Calculated properties

At the r2SCAN level, SrPd2As3P (#44) shows a density of states within about 0.4 eV of the Fermi energy of 0.275 states/eV per atom, an isotropic shear modulus μ (Hill approximation) of 21.92 GPa, an aggregate Young's modulus Y (VRH) of 60.30 GPa, a Poisson's ratio (Hill) of 0.376, a vL (polycrystal) of 4.301 km/s and a polycrystalline shear wave velocity of 1.919 km/s.

According to HSE12s, HfNiAuAl (#164) has a density of states within about 0.4 eV of the Fermi energy of 0.347 states/eV per atom.

According to LDA, Co substituting for Mn (site 1 of 2) in WMn2 (P63/mmc) (12.5% Co) has a density of states within about 0.4 eV of the Fermi energy of 1.104 states/eV per atom.

According to HSE06, the neutral tantalum vacancy (Vac_Ta) in TaNb3V2C3 (#156) (periodic cell with 36 atoms) has a density of states within about 0.4 eV of the Fermi energy of 0.341 states/eV per atom.

According to PBEsol, sulfur-site carbon (CS) in Y5SnS4 (#87) (1/12 substitution) has a density of states within about 0.4 eV of the Fermi energy of 0.332 states/eV per atom.

At the PBEsol level, the neutral tin vacancy (VSn) (7-fold site) in Pt3Sn4 (#166) (periodic cell with 28 atoms) shows a density of states within about 0.4 eV of the Fermi energy of 0.351 states/eV per atom.

According to rev-vdW-DF2, the neutral lanthanum vacancy (VLa) (site 2 of 2) in La2ScZrAs4 (#10) (periodic cell with 32 atoms) has a density of states within about 0.4 eV of the Fermi energy of 0.233 states/eV per atom.

At the HSE06 level, phosphorus-site sulfur (SP) in BaYP2O8 (#164) (1/6 substitution) shows a density of states within about 0.4 eV of the Fermi energy of 0.504 states/eV per atom.

According to HSE06, the neutral nitrogen vacancy (VN) (next to 3 Mg, 2 Ta and 1 Ti) in Mg4Ta3TiN8 (#166) (periodic cell with 32 atoms) has a density of states within about 0.4 eV of the Fermi energy of 0.213 states/eV per atom.

According to PBEsol, a (010) slab of Lu2Pt (#62) (d_slab = 6.9 Å) has a density of states within about 0.4 eV of the Fermi energy of 1.074 states/eV per atom.

At the PBEsol level, a neutral Co vacancy (site 1 of 4) in Ta2NbMoCo8 (P3m1) (36-atom cell) shows a density of states within about 0.4 eV of the Fermi energy of 1.456 states/eV per atom, a spin polarization P close to the Fermi level of -4.11 %, a total spin moment ms of the cell of 6.838 μB and a maximum atom-resolved spin moment of 0.827 μB.

At the r2SCAN level, Au4Zn3In (#51) (remark: doubtful) shows a density of states within about 0.4 eV of the Fermi energy of 0.226 states/eV per atom.

At the SCAN level, Ti5MoSi4 (P4/m) shows a density of states within about 0.4 eV of the Fermi energy of 0.530 states/eV per atom.

According to r²SCAN+SOC, aluminum-site germanium (GeAl) in HfCu2Al (#194) (1/8 substitution) has a density of states within about 0.4 eV of the Fermi energy of 0.325 states/eV per atom.

According to PBEsol, Sc3SiS2 (#12) has a density of states within about 0.4 eV of the Fermi energy of 0.326 states/eV per atom.

At the optB88-vdW level, neutral hydrogen at an interstitial site (H_i) in ScRhIn5 (#123) (periodic cell with 28 atoms) shows a density of states within about 0.4 eV of the Fermi energy of 0.364 states/eV per atom.

At the LDA level, the neutral lanthanum vacancy (VLa) (next to 4 As and 2 Se) in La4As3Se (#13) (periodic cell with 32 atoms) shows a density of states within about 0.4 eV of the Fermi energy of 0.202 states/eV per atom.

According to r2SCAN, a neutral tin-on-zinc antisite defect (SnZn) (site 1 of 3) in Ba2Zn4AlSn3 (#115) (periodic cell with 30 atoms) has a density of states within about 0.4 eV of the Fermi energy of 0.263 states/eV per atom.

At the mBEEF level, niobium-site molybdenum (MoNb) in Nb2Ni (#140) (1/16 substitution) shows a density of states within about 0.4 eV of the Fermi energy of 1.020 states/eV per atom.

According to r2SCAN, Bi substituting for Sb in Zr5Sb3As (P63/mcm) (1 in 12) has a density of states within about 0.4 eV of the Fermi energy of 0.533 states/eV per atom.

At the r²SCAN+SOC level, Pt12Te15I (#160) shows a density of states within about 0.4 eV of the Fermi energy of 0.351 states/eV per atom.

At the PBEsol level, Cd substituting for Co in Heusler NbCo2Al (Fm-3m) (25% Cd) shows a density of states within about 0.4 eV of the Fermi energy of 0.716 states/eV per atom, a spin polarization P close to the Fermi level of -15.03 %, a total spin moment ms of the cell of 1.819 μB and a maximum atom-resolved spin moment of 0.940 μB.

At the PBEsol level, neutral nitrogen at an interstitial site (N_i) in Ba3LaO4 (#12) (periodic cell with 32 atoms) shows a density of states within about 0.4 eV of the Fermi energy of 0.124 states/eV per atom.

According to HSE06, the neutral tantalum vacancy (VTa) in MgTa2Pd9 (#123) (periodic cell with 24 atoms) has a density of states within about 0.4 eV of the Fermi energy of 0.436 states/eV per atom.

At the HSE06 level, a neutral palladium-on-zirconium antisite defect (PdZr) in ZrPdSb (#62) (periodic cell with 24 atoms) shows a density of states within about 0.4 eV of the Fermi energy of 0.343 states/eV per atom.

According to r2SCAN, neutral lithium at an interstitial site (Li_i) in Ti2WMoTe8 (#25) (periodic cell with 24 atoms) has a density of states within about 0.4 eV of the Fermi energy of 0.530 states/eV per atom.

According to r²SCAN+D3(BJ)-ATM, YLu2Sc3Pd6 (#71) has a density of states within about 0.4 eV of the Fermi energy of 0.595 states/eV per atom.

At the PBEsol level, a neutral Y interstitial in YIr4Ge6 (I-42m) (33-atom cell) shows a density of states within about 0.4 eV of the Fermi energy of 0.371 states/eV per atom.

At the mBEEF level, a neutral Pd vacancy (next to 8 Mg and 2 Pd) in SrMg9Pd3 (P-1) (26-atom cell) shows a density of states within about 0.4 eV of the Fermi energy of 0.457 states/eV per atom.

According to r2SCAN, AgInSe2 (R-3m) has a density of states within about 0.4 eV of the Fermi energy of 0.303 states/eV per atom.

At the HSE06 level, Rh2NiAl (#123) shows a density of states within about 0.4 eV of the Fermi energy of 0.601 states/eV per atom.

At the HSE06 level, Ga substituting for Si (next to 2 Hf, 2 Mo and 2 Pt) in HfMoPt4Si6 (Pm) (1 in 12) shows a density of states within about 0.4 eV of the Fermi energy of 0.230 states/eV per atom.